Simulation summary

compound, system, method, remark, result
the reaction Al(C2H5)2(EtCp)* → Al(C2H5)(EtCp)* + C2H5* on Al/Co-terminated CoAl(110), -, harmonic transition-state theory on RPBE//rev-vdW-DF2, -, log10 of the forward rate constant in s⁻¹ (200 °C) 12.3; log10 of the forward rate constant in s⁻¹ (300 °C) 12.4; log10 of the forward rate constant in s⁻¹ (400 °C) 12.4; log10 of the reaction probability per collision from the gas (300 °C) -3.9
"H atom transfer from adsorbed MoO(OH) to the Si-terminated Mo3Si(110) surface, leaving MoO2*", -, harmonic transition-state theory on r2SCAN+rVV10//rev-vdW-DF2, the same calculation in rev-vdW-DF2 missed its lab check on barriers, "log10 of the forward rate constant in s⁻¹ (200 °C) 3.9; log10 of the forward rate constant in s⁻¹ (300 °C) 5.5; log10 of the forward rate constant in s⁻¹ (400 °C) 6.6; log10 of the backward rate constant in s⁻¹ (300 °C, per site at unit coverages) 2.3"
C6H6* + O* → cyclo[CCHCHCHCHCH]* + OH* on the Ru(0001) surface, -, harmonic transition-state theory on rev-vdW-DF2, this method missed its lab check on barriers, "log10 of the forward rate constant in s⁻¹ (200 °C, per site at unit coverages) -5.4; log10 of the forward rate constant in s⁻¹ (300 °C, per site at unit coverages) -2.2; log10 of the forward rate constant in s⁻¹ (400 °C, per site at unit coverages) 0.1; log10 of the backward rate constant in s⁻¹ (300 °C, per site at unit coverages) 6.4"
decomposition of surface-bound CH3CH2CH2 to surface-bound CH3CHCH2 and hydrogen adatom on Ni(111), -, harmonic transition-state theory on RPBE//rev-vdW-DF2, -, "log10 of the forward rate constant in s⁻¹ (200 °C) 10.9; log10 of the forward rate constant in s⁻¹ (300 °C) 11.2; log10 of the forward rate constant in s⁻¹ (400 °C) 11.5; log10 of the backward rate constant in s⁻¹ (300 °C, per site at unit coverages) 8.3"
(CH3)3CNH* dissociation into CH3C(CH3)NH* and CH3* on the N/Ti-terminated TiN(100) surface, -, harmonic transition-state theory on r2SCAN+rVV10//rev-vdW-DF2, the same calculation in rev-vdW-DF2 missed its lab check on barriers, "log10 of the forward rate constant in s⁻¹ (200 °C) -3.5; log10 of the forward rate constant in s⁻¹ (300 °C) -0.5; log10 of the forward rate constant in s⁻¹ (400 °C) 1.5; log10 of the backward rate constant in s⁻¹ (300 °C, per site at unit coverages) 3.1"
decomposition CH2CH* → CH2C* + H* over Al-terminated γ-TiAl(110), -, harmonic transition-state theory on optB88-vdW//rev-vdW-DF2, the same calculation in rev-vdW-DF2 missed its lab check on barriers, "log10 of the forward rate constant in s⁻¹ (200 °C) 10.8; log10 of the forward rate constant in s⁻¹ (300 °C) 11.2; log10 of the forward rate constant in s⁻¹ (400 °C) 11.5; log10 of the backward rate constant in s⁻¹ (300 °C, per site at unit coverages) 5.8"
Mo(HCl)NCl4* → MoNCl4* + HCl* on the Mo/N-terminated β-Mo2N(001) surface, -, harmonic transition-state theory on r2SCAN+rVV10//rev-vdW-DF2, "the same calculation in rev-vdW-DF2 missed its lab check on barriers; only an estimate, as no saddle converged", "log10 of the forward rate constant in s⁻¹ (200 °C) 9.6; log10 of the forward rate constant in s⁻¹ (300 °C) 10.2; log10 of the forward rate constant in s⁻¹ (400 °C) 10.7; log10 of the backward rate constant in s⁻¹ (300 °C, per site at unit coverages) 6.7"
CH2OH* dissociation to CHOH* and H* on NiSi(010) with mixed Ni/Si termination (indexed with b < a < c), -, harmonic transition-state theory on rev-vdW-DF2, this method missed its lab check on barriers, "log10 of the forward rate constant in s⁻¹ (200 °C) 1.6; log10 of the forward rate constant in s⁻¹ (300 °C) 3.7; log10 of the forward rate constant in s⁻¹ (400 °C) 5.2; log10 of the backward rate constant in s⁻¹ (300 °C, per site at unit coverages) 5.1"
surface reaction WO2Cl2(ads) + SiCl3(ads) → WO2Cl(ads) + SiCl4(ads) on Si-terminated tetragonal WSi2(112), -, harmonic transition-state theory on r2SCAN+rVV10//rev-vdW-DF2, "the same calculation in rev-vdW-DF2 missed its lab check on barriers; a lower path, on which other bonds change too, may exist; a much lower path may exist; further bonds break past the saddle", "log10 of the forward rate constant in s⁻¹ (200 °C, per site at unit coverages) -4.8; log10 of the forward rate constant in s⁻¹ (300 °C, per site at unit coverages) -1.6; log10 of the forward rate constant in s⁻¹ (400 °C, per site at unit coverages) 0.7; log10 of the backward rate constant in s⁻¹ (300 °C, per site at unit coverages) 3.4"
decomposition of surface-bound C2H2 to surface-bound CHC and hydrogen adatom on Co(0001), -, harmonic transition-state theory on rev-vdW-DF2, this method missed its lab check on barriers, "log10 of the forward rate constant in s⁻¹ (200 °C) 4.7; log10 of the forward rate constant in s⁻¹ (300 °C) 6.3; log10 of the forward rate constant in s⁻¹ (400 °C) 7.4; log10 of the backward rate constant in s⁻¹ (300 °C, per site at unit coverages) 7.6; log10 of the reaction probability per collision from the gas (300 °C) 0.0"
decomposition of surface-bound PFO to surface-bound PO and fluorine adatom on Rh(211), -, harmonic transition-state theory on r2SCAN+rVV10//rev-vdW-DF2, the same calculation in rev-vdW-DF2 missed its lab check on barriers; the slab's lower magnetic state isn't used, "log10 of the forward rate constant in s⁻¹ (200 °C) 5.1; log10 of the forward rate constant in s⁻¹ (300 °C) 6.5; log10 of the forward rate constant in s⁻¹ (400 °C) 7.5; log10 of the backward rate constant in s⁻¹ (300 °C, per site at unit coverages) 2.4"
MoO2Br2* → MoOBr2* + O* on the Si-terminated tetragonal MoSi2(112) surface, -, harmonic transition-state theory on optB88-vdW//rev-vdW-DF2, the same calculation in rev-vdW-DF2 missed its lab check on barriers, "log10 of the forward rate constant in s⁻¹ (200 °C) 8.9; log10 of the forward rate constant in s⁻¹ (300 °C) 9.6; log10 of the forward rate constant in s⁻¹ (400 °C) 10.0; log10 of the backward rate constant in s⁻¹ (300 °C, per site at unit coverages) 5.3; log10 of the reaction probability per collision from the gas (300 °C) 0.0"
reaction SiClF3(a) → SiF3(a) + Cl(a) on RhSi(011) in the MnP structure with Si termination (axes b < a < c), -, harmonic transition-state theory on r2SCAN+rVV10//rev-vdW-DF2, the same calculation in rev-vdW-DF2 missed its lab check on barriers, "log10 of the forward rate constant in s⁻¹ (200 °C) 4.7; log10 of the forward rate constant in s⁻¹ (300 °C) 6.0; log10 of the forward rate constant in s⁻¹ (400 °C) 6.9; log10 of the backward rate constant in s⁻¹ (300 °C, per site at unit coverages) -5.2; log10 of the reaction probability per collision from the gas (300 °C) -6.7"
"Cl atom transfer from adsorbed SiHCl to the Si-terminated NbSi2(10-12) surface, leaving SiH*", -, harmonic transition-state theory on r2SCAN+rVV10//rev-vdW-DF2, the same calculation in rev-vdW-DF2 missed its lab check on barriers; the saddle is mainly another motion than the bond's breaking, "log10 of the forward rate constant in s⁻¹ (200 °C) 7.9; log10 of the forward rate constant in s⁻¹ (300 °C) 8.7; log10 of the forward rate constant in s⁻¹ (400 °C) 9.3; log10 of the backward rate constant in s⁻¹ (300 °C, per site at unit coverages) 3.8"
the reaction CH3N* → CH3* + N* on Ir(111), -, harmonic transition-state theory on rev-vdW-DF2, this method missed its lab check on barriers, "log10 of the forward rate constant in s⁻¹ (200 °C) -4.6; log10 of the forward rate constant in s⁻¹ (300 °C) -1.5; log10 of the forward rate constant in s⁻¹ (400 °C) 0.7; log10 of the backward rate constant in s⁻¹ (300 °C, per site at unit coverages) 0.2"
the reaction CH3CCCCH3* → CH3CC* + CH3C* on Al/Ni-terminated NiAl(110), -, harmonic transition-state theory on optB88-vdW//rev-vdW-DF2, the same calculation in rev-vdW-DF2 missed its lab check on barriers, "log10 of the forward rate constant in s⁻¹ (200 °C) 0.1; log10 of the forward rate constant in s⁻¹ (300 °C) 2.4; log10 of the forward rate constant in s⁻¹ (400 °C) 4.0; log10 of the backward rate constant in s⁻¹ (300 °C, per site at unit coverages) 3.7"
Si3H8* ⟶ SiH3SiH2* + SiH3* dissociation on the mixed Ru/Si-terminated (110) facet of RuSi (CsCl type), -, harmonic transition-state theory on rev-vdW-DF2, "this method missed its lab check on barriers; an adsorbate has partly split; the barrier may be too low, as DFT didn't follow the whole path; it probably has a faster way to split", log10 of the forward rate constant in s⁻¹ (200 °C) 1.3; log10 of the forward rate constant in s⁻¹ (300 °C) 3.5; log10 of the forward rate constant in s⁻¹ (400 °C) 5.0
surface reaction WF6(ads) + B(ads) → WF5(ads) + BF(ads) on W(110), -, harmonic transition-state theory on r2SCAN+rVV10//rev-vdW-DF2, "the same calculation in rev-vdW-DF2 missed its lab check on barriers; an adsorbed state has a lower form, perhaps behind a barrier; DFT didn't follow the whole path", "log10 of the forward rate constant in s⁻¹ (200 °C, per site at unit coverages) 5.5; log10 of the forward rate constant in s⁻¹ (300 °C, per site at unit coverages) 6.7; log10 of the forward rate constant in s⁻¹ (400 °C, per site at unit coverages) 7.4"
the reaction cyclo[CCCCH(O)CHCH]* → CCHCHCH(O)CC* on Mo(321), -, harmonic transition-state theory on rev-vdW-DF2, "this method missed its lab check on barriers; the barrier may be too low, as DFT didn't follow the whole path", log10 of the forward rate constant in s⁻¹ (200 °C) 6.3; log10 of the forward rate constant in s⁻¹ (300 °C) 7.5; log10 of the forward rate constant in s⁻¹ (400 °C) 8.3; log10 of the backward rate constant in s⁻¹ (300 °C) 2.6
the reaction CH3CCHC* → CH2CCHC* + H* on Al/Ir-terminated IrAl(110), -, harmonic transition-state theory on RPBE//rev-vdW-DF2, -, "log10 of the forward rate constant in s⁻¹ (200 °C) 2.2; log10 of the forward rate constant in s⁻¹ (300 °C) 3.8; log10 of the forward rate constant in s⁻¹ (400 °C) 4.9; log10 of the backward rate constant in s⁻¹ (300 °C, per site at unit coverages) 5.6"
the reaction cyclo[CH(SiI)CHCHCHCH]* → (Cp)* + SiI* on Si-terminated PtSi(011) (axes b < a < c), -, harmonic transition-state theory on r2SCAN+rVV10//rev-vdW-DF2, the same calculation in rev-vdW-DF2 missed its lab check on barriers, "log10 of the forward rate constant in s⁻¹ (200 °C) 5.1; log10 of the forward rate constant in s⁻¹ (300 °C) 6.6; log10 of the forward rate constant in s⁻¹ (400 °C) 7.7; log10 of the backward rate constant in s⁻¹ (300 °C, per site at unit coverages) 9.4"
"F atom transfer from adsorbed SiF3N(CH3)2 to the Si-terminated TaSi2(10-12) surface, leaving SiF2N(CH3)2*", -, harmonic transition-state theory on RPBE//rev-vdW-DF2, "DFT didn't follow the whole path; the reactant is unbound in this method, so this means little", log10 of the forward rate constant in s⁻¹ (200 °C) 1.3; log10 of the forward rate constant in s⁻¹ (300 °C) 3.1; log10 of the forward rate constant in s⁻¹ (400 °C) 4.3
reaction Cu(hfac)(cod)* → Cu(CF3C(O)CC(CF3)O)(cod)* + H* on Cu(111), "cod: 1,5-cyclooctadiene, hfac: hexafluoroacetylacetonate", harmonic transition-state theory on RPBE//rev-vdW-DF2, "only an estimate, as no saddle converged; the reactant is unbound in this method, so this means little", log10 of the forward rate constant in s⁻¹ (200 °C) -6.8; log10 of the forward rate constant in s⁻¹ (300 °C) -3.3; log10 of the forward rate constant in s⁻¹ (400 °C) -0.8
amidinate ligand transfer to the Al/Rh-terminated RhAl(110) surface (AlH2(Me-amd)* → AlH2* + Me-amd*), "Me-amd: N,N'-dimethylacetamidinate", harmonic transition-state theory on RPBE//rev-vdW-DF2, "only an estimate, as no saddle converged; further bonds break past the saddle", "log10 of the forward rate constant in s⁻¹ (200 °C) -10.0; log10 of the forward rate constant in s⁻¹ (300 °C) -6.2; log10 of the forward rate constant in s⁻¹ (400 °C) -3.6; log10 of the backward rate constant in s⁻¹ (300 °C, per site at unit coverages) 8.6; log10 of the reaction probability per collision from the gas (300 °C) -1.9"
"SiI3CH2CHCH2* → CH2CHCH2* + SiI3* step on the Si-terminated IrSi(011) surface, indexed with b < a < c", -, harmonic transition-state theory on rev-vdW-DF2, this method missed its lab check on barriers, "log10 of the forward rate constant in s⁻¹ (200 °C) 5.5; log10 of the forward rate constant in s⁻¹ (300 °C) 7.0; log10 of the forward rate constant in s⁻¹ (400 °C) 8.0; log10 of the backward rate constant in s⁻¹ (300 °C, per site at unit coverages) -6.6; log10 of the reaction probability per collision from the gas (300 °C) -0.1"
reaction Cu(acac)2* → Cu(acac)* + acac* on Al-terminated θ-CuAl2(001) precovered with 1.1 acac per nm², "1.83 nm² cell, acac: acetylacetonate", harmonic transition-state theory on r2SCAN+rVV10//rev-vdW-DF2, "the same calculation in rev-vdW-DF2 missed its lab check on clean surfaces' barriers; it may split as it lands; the barrier may be far too high, as the path may not begin at the reactant's lowest pose; the surface itself rearranges; may be too fast, as any rise to the separated fragments isn't counted", log10 of the forward rate constant in s⁻¹ (200 °C) -2.2; log10 of the forward rate constant in s⁻¹ (300 °C) 0.4; log10 of the forward rate constant in s⁻¹ (400 °C) 2.3
the reaction Si2H6* → SiH3SiH2* + H* on Ni-terminated δ-Ni2Si(100) (axes b < a < c), -, harmonic transition-state theory on optB88-vdW//rev-vdW-DF2, the same calculation in rev-vdW-DF2 missed its lab check on barriers; it probably has a faster way to split, log10 of the forward rate constant in s⁻¹ (200 °C) 12.9; log10 of the forward rate constant in s⁻¹ (300 °C) 12.9; log10 of the forward rate constant in s⁻¹ (400 °C) 13.0; log10 of the reaction probability per collision from the gas (300 °C) 0.0
*SiHF → *SiF + *H on the Si/Ti-terminated Ti5Si3(0001) facet, -, harmonic transition-state theory on optB88-vdW//rev-vdW-DF2, "the same calculation in rev-vdW-DF2 missed its lab check on barriers; the program warned about an electronic state; the barrier may be too low, as DFT didn't follow the whole path", "log10 of the forward rate constant in s⁻¹ (200 °C) 5.0; log10 of the forward rate constant in s⁻¹ (300 °C) 6.4; log10 of the forward rate constant in s⁻¹ (400 °C) 7.3; log10 of the backward rate constant in s⁻¹ (300 °C, per site at unit coverages) 1.0"
fragmentation of surface-bound Al(N(CH3)2)3F into Al(N(CH3)2)2F and N(CH3)2 adsorbates on the aluminum-terminated (110) face of Al3Ta, -, harmonic transition-state theory on RPBE//rev-vdW-DF2, "the barrier may be too low, as DFT didn't follow the whole path", "log10 of the forward rate constant in s⁻¹ (200 °C) 11.0; log10 of the forward rate constant in s⁻¹ (300 °C) 11.4; log10 of the forward rate constant in s⁻¹ (400 °C) 11.6; log10 of the backward rate constant in s⁻¹ (300 °C, per site at unit coverages) 0.0"
the reaction Al(CH3CH(CH2)CH3)3Br* → Al(CH3CH(CH2)CH3)2Br* + CH3CH(CH2)CH3* on Al/Sc-terminated Al3Sc(111), -, harmonic transition-state theory on optB88-vdW//rev-vdW-DF2, the same calculation in rev-vdW-DF2 missed its lab check on barriers, "log10 of the forward rate constant in s⁻¹ (200 °C) 5.6; log10 of the forward rate constant in s⁻¹ (300 °C) 6.8; log10 of the forward rate constant in s⁻¹ (400 °C) 7.7; log10 of the backward rate constant in s⁻¹ (300 °C, per site at unit coverages) 2.6"
"H atom transfer from adsorbed AlHI2 to the Al-terminated Al3Ti(110) surface, leaving AlI2*", -, harmonic transition-state theory on rev-vdW-DF2, this method missed its lab check on barriers, "log10 of the forward rate constant in s⁻¹ (200 °C) 9.6; log10 of the forward rate constant in s⁻¹ (300 °C) 10.3; log10 of the forward rate constant in s⁻¹ (400 °C) 10.8; log10 of the backward rate constant in s⁻¹ (300 °C, per site at unit coverages) 10.1; log10 of the reaction probability per collision from the gas (300 °C) 0.0"
reaction P2* → 2 P* on Si-terminated C54-TiSi2(111), -, harmonic transition-state theory on optB88-vdW//rev-vdW-DF2, the same calculation in rev-vdW-DF2 missed its lab check on barriers, "log10 of the forward rate constant in s⁻¹ (200 °C) 9.3; log10 of the forward rate constant in s⁻¹ (300 °C) 9.9; log10 of the forward rate constant in s⁻¹ (400 °C) 10.2; log10 of the backward rate constant in s⁻¹ (300 °C, per site at unit coverages) 8.5"